First-principles data

compound  symmetry  system  theory  remark  E_form [eV/atom]
vanadium palladium germanide (VPd2Ge)  I4/mmm  -  r²SCAN  not the ground state; doubtful: it includes the strain energy of another functional's geometry  -0.3
platinum silver fluoride (PtAgF4)  C2/m  -  DFT-LDA  -  -1.2
V-Mo-Co compound V4Mo3Co  P4/mmm  -  PET-OMat-S (machine-learned potential)  -  -0.1
Al3B3N5P  Cm  -  PET-MAD-S 1.6 (machine-learned potential)  doubtful: it includes the strain energy of another functional's geometry  -0.8
AgNiCuAl  Pmmm  -  DFT-LDA  -  -0.2
rubidium cobalt bismuth chloride (RbCoBiCl6)  P312  spins ferromagnetic  DFT-LDA  doubtful: it includes the strain energy of another functional's geometry  -1.2
Sr-Cd-Hg compound SrCd2Hg6  Immm  -  HSE  -  -0.2
barium lead molybdenum oxide (Ba2PbMoO6)  C2/m  -  GGA-PBEsol  -  -2.3
ordered BaS0.25Se0.75  R-3m  -  HSE  doubtful: it includes the strain energy of another functional's geometry  -2.3
Sn5S2SeTe2  R-3m  -  optPBE-vdW  -  -0.4
Sn2C13Si  P3m1  -  r2SCAN-L  doubtful: it includes the strain energy of another functional's geometry  0.9
Lu-Cu-In compound Lu4CuIn3  P4/mmm  -  PET-OMat-S (machine-learned potential)  -  -0.4